DFT results

one adsorbed Au atom at a B-type step (triangular, {111}-like step face) on Au(111) by RPBE (remark: the same calculation in r2SCAN+rVV10 missed its lab check on metal adatoms) => adsorption energy of the adatom attached to the step from the lower terrace, free-atom reference (negative = bound) -2.286 eV